Task: estimate the r²SCAN+rVV10//rev-vdW-DF2 result for the Cl-transfer step from adsorbed SiH2Cl2 to the Mo(321) surface, SiH2Cl2* → SiH2Cl* + Cl* (remark: the same calculation in rev-vdW-DF2 missed its lab check; it probably has a faster way to split; the saddle is mainly another motion than the bond's breaking; further bonds break past the saddle).
Answer: intrinsic activation energy of the surface step, from the adsorbed reactant 0.10 eV and E_a,app (from the gas-phase reactant) -0.87 eV

Q: What does r²SCAN+rVV10//rev-vdW-DF2 give for the reaction SiH3I* → SiH3* + I* on Si-terminated NbSi2(10-12) (remark: the same calculation in rev-vdW-DF2 missed its lab check; it probably has a faster way to split)?
A: The intrinsic activation energy of the surface step, from the adsorbed reactant is 0.25 eV and the E_a,app (from the gas-phase reactant) is -0.28 eV.

Task: estimate the optB88-vdW//rev-vdW-DF2 result for the reaction Ru(cyclo[CCHCHCHCH])(Cp)* → Ru(Cp)* + cyclo[CCHCHCHCH]* on Ru(10-11) (remark: the same calculation in rev-vdW-DF2 missed its lab check).
Answer: intrinsic activation energy of the surface step, from the adsorbed reactant 0.65 eV

Task: estimate the optB88-vdW//rev-vdW-DF2 result for the dissociation of adsorbed cyclo[C(CH2CH3)(SiH2)CHCHCHCH] into adsorbed EtCp and SiH2 on the Ru/Si-terminated (110) surface of CsCl-type RuSi (remark: the same calculation in rev-vdW-DF2 missed its lab check).
Answer: intrinsic activation energy of the surface step, from the adsorbed reactant 0.91 eV

Q: What does r²SCAN+rVV10//rev-vdW-DF2 give for the reaction (Cp)* → CHCHCHCHCH* on Si-terminated PtSi(011) (axes b < a < c) (remark: the same calculation in rev-vdW-DF2 missed its lab check)?
A: The intrinsic activation energy of the surface step, from the adsorbed reactant is 1.89 eV.

Task: estimate the RPBE//rev-vdW-DF2 result for the reaction cyclo[CH2CH2CHCHCH]* → CpH* + H* on Hf/N-terminated HfN(100) (remark: the program warned about an electronic state).
Answer: intrinsic activation energy of the surface step, from the adsorbed reactant 1.00 eV

Task: estimate the RPBE//rev-vdW-DF2 result for BO* dissociation to B* and O* on the Ni/Si-terminated NiSi(111) surface (remark: the barrier may be too low, as DFT didn't follow the whole path).
Answer: intrinsic activation energy of the surface step, from the adsorbed reactant 1.27 eV

Task: estimate the optB88-vdW//rev-vdW-DF2 result for Si3H8* → SiH3SiH2* + SiH3* on the Si-terminated C49-TiSi2(021) surface (a < c < b) (remark: the same calculation in rev-vdW-DF2 missed its lab check; an adsorbate has partly split; further bonds break past the saddle).
Answer: intrinsic activation energy of the surface step, from the adsorbed reactant 0.17 eV

Task: estimate the r²SCAN+rVV10//rev-vdW-DF2 result for the decomposition of adsorbed SiBr2I2 to adsorbed SiBrI2 and adsorbed Br on silicon-terminated TiSi(210) (indexed with b < c < a) (remark: the same calculation in rev-vdW-DF2 missed its lab check; an adsorbate has partly split; an earlier saddle may be higher; it probably has a faster way to split; the saddle is mainly another motion than the bond's breaking).
Answer: intrinsic activation energy of the surface step, from the adsorbed reactant 0.15 eV

Task: estimate the r²SCAN+rVV10//rev-vdW-DF2 result for the H-transfer step from adsorbed CH3CHC to the Rh(211) surface, CH3CHC* → CH2CHC* + H* (remark: the same calculation in rev-vdW-DF2 missed its lab check; the slab's lower magnetic state isn't used).
Answer: intrinsic activation energy of the surface step, from the adsorbed reactant 0.18 eV

Q: What does RPBE//rev-vdW-DF2 give for the reaction Al(N(CH3)2)(Cp)* → Al(Cp)* + N(CH3)2* on Al/Rh-terminated RhAl(110)?
A: The intrinsic activation energy of the surface step, from the adsorbed reactant is 0.54 eV.

Task: estimate the optB88-vdW//rev-vdW-DF2 result for the reaction Cu(P(CH3)3)(acac)* → Cu(acac)* + P(CH3)3* on Al-terminated θ-CuAl2(001) (acac: acetylacetonate) (remark: the same calculation in rev-vdW-DF2 missed its lab check; a bond is so stretched that an adsorbate may be little more than its pieces; the barrier may be far too high, as the path may not begin at the reactant's lowest pose).
Answer: intrinsic activation energy of the surface step, from the adsorbed reactant 0.61 eV

Q: What does rev-vdW-DF2 give for the dissociation of adsorbed NH2NH into adsorbed NHNH and H on the N/Ti-terminated TiN(100) surface (remark: this method missed its lab check)?
A: The intrinsic activation energy of the surface step, from the adsorbed reactant is 1.06 eV.

Task: estimate the optB88-vdW//rev-vdW-DF2 result for the reaction chain-C6* → CCCCC* + C* on Al/Sc-terminated Al3Sc(111) (chain-C6: a chain of bare carbon atoms) (remark: the same calculation in rev-vdW-DF2 missed its lab check; the surface itself rearranges).
Answer: intrinsic activation energy of the surface step, from the adsorbed reactant 1.30 eV

Q: What does r²SCAN+rVV10//rev-vdW-DF2 give for the H-transfer step from adsorbed CHCHCHCHCH to the Ir(111) surface, CHCHCHCHCH* → CHCHCHCHC* + H* (remark: the same calculation in rev-vdW-DF2 missed its lab check)?
A: The intrinsic activation energy of the surface step, from the adsorbed reactant is 0.23 eV.

Q: What does r²SCAN+rVV10//rev-vdW-DF2 give for the reaction Ni(tmeda)Cl2* → NiCl2* + tmeda* on Al/Ni-terminated NiAl(110) (tmeda: tetramethylethylenediamine) (remark: the same calculation in rev-vdW-DF2 missed its lab check; may be bound too weakly, as this method favours another spin; the path may rise further; only an estimate, as no saddle converged)?
A: The intrinsic activation energy of the surface step, from the adsorbed reactant is 0.44 eV and the E_a,app (from the gas-phase reactant) is -1.01 eV.

Q: What does optB88-vdW//rev-vdW-DF2 give for the formation of SiIOC(CH3)(CHC(CH3)(O))* and I* from SiI2OC(CH3)(CHC(CH3)(O))* on MnP-structured RhSi(011) terminated by Si atoms (axes chosen so that b < a < c) (remark: the same calculation in rev-vdW-DF2 missed its lab check; the barrier may be too low, as DFT didn't follow the whole path)?
A: The intrinsic activation energy of the surface step, from the adsorbed reactant is 0.35 eV.

Q: What does rev-vdW-DF2 give for *CHOH → *CH + *OH on the Si-terminated (111) facet of NiSi2 (remark: this method missed its lab check)?
A: The intrinsic activation energy of the surface step, from the adsorbed reactant is 0.67 eV.

Q: What does rev-vdW-DF2 give for dissociation of adsorbed Co(CH2CHCH2) into Co* and CH2CHCH2* on Co/Si-terminated CoSi(100) (remark: this method missed its lab check; DFT didn't follow the whole path)?
A: The intrinsic activation energy of the surface step, from the adsorbed reactant is 1.18 eV.

Task: estimate the optB88-vdW//rev-vdW-DF2 result for the reaction CHCHCHCHCHO* → CHCHCCHCHO* + H* on Cu(111) (remark: the same calculation in rev-vdW-DF2 missed its lab check).
Answer: intrinsic activation energy of the surface step, from the adsorbed reactant 1.15 eV

Q: What does rev-vdW-DF2 give for the elementary step SiBrCl2* + * → SiCl2* + Br* on tetragonal MoSi2(112) with Si termination (remark: this method missed its lab check)?
A: The intrinsic activation energy of the surface step, from the adsorbed reactant is 0.16 eV.

Q: What does optB88-vdW//rev-vdW-DF2 give for the reaction AlH2(N(CH3)3)* → AlH2* + N(CH3)3* on Al-terminated γ-TiAl(110) (remark: the same calculation in rev-vdW-DF2 missed its lab check)?
A: The intrinsic activation energy of the surface step, from the adsorbed reactant is 0.54 eV.

Q: What does r²SCAN+rVV10//rev-vdW-DF2 give for the ligand detachment step on RuAl(100) with Al termination (Ru(CH3C(CH2)CH3)Cl(CO)3* → RuCl(CO)3* + CH3C(CH2)CH3*) (remark: the same calculation in rev-vdW-DF2 missed its lab check; only an estimate, as no saddle converged)?
A: The intrinsic activation energy of the surface step, from the adsorbed reactant is 0.35 eV.

Task: estimate the RPBE//rev-vdW-DF2 result for the reaction AlH(CH3CH(CH3)O)* → Al(CH3CH(CH3)O)* + H* on Al-terminated Al3Ti(110).
Answer: intrinsic activation energy of the surface step, from the adsorbed reactant 0.68 eV

Task: estimate the optB88-vdW//rev-vdW-DF2 result for the H-transfer step from adsorbed CH3CH to the W(110) surface, CH3CH* → CH2CH* + H* (remark: the same calculation in rev-vdW-DF2 missed its lab check).
Answer: intrinsic activation energy of the surface step, from the adsorbed reactant 0.21 eV

Q: What does optB88-vdW//rev-vdW-DF2 give for bond cleavage in Mo(NH2)Cl2* yielding Mo(NH2)Cl* and Cl* on the Mo/N-terminated (001) facet of β-phase Mo2N (remark: the same calculation in rev-vdW-DF2 missed its lab check)?
A: The intrinsic activation energy of the surface step, from the adsorbed reactant is 0.03 eV.

Q: What does optB88-vdW//rev-vdW-DF2 give for the reaction WO2I* → WOI* + O* on Si-terminated tetragonal WSi2(112) (remark: the same calculation in rev-vdW-DF2 missed its lab check; the saddle has no imaginary mode on a rigid slab)?
A: The intrinsic activation energy of the surface step, from the adsorbed reactant is 1.17 eV.

Q: What does optB88-vdW//rev-vdW-DF2 give for MoCl5* → MoCl4* + Cl* on the Si-terminated Mo3Si(110) surface (remark: the same calculation in rev-vdW-DF2 missed its lab check; the saddle has no imaginary mode on a rigid slab; it probably has a faster way to split)?
A: The intrinsic activation energy of the surface step, from the adsorbed reactant is 0.14 eV and the E_a,app (from the gas-phase reactant) is -3.50 eV.

Task: estimate the optB88-vdW//rev-vdW-DF2 result for the H-transfer step from adsorbed CH2C(CH)O to the Pt(111) surface, CH2C(CH)O* → CH2C(C)O* + H* (remark: the same calculation in rev-vdW-DF2 missed its lab check).
Answer: intrinsic activation energy of the surface step, from the adsorbed reactant 0.59 eV

Q: What does r²SCAN+rVV10//rev-vdW-DF2 give for the dissociation of adsorbed PF into adsorbed F and P on Co(0001) (remark: the same calculation in rev-vdW-DF2 missed its lab check)?
A: The intrinsic activation energy of the surface step, from the adsorbed reactant is 0.78 eV.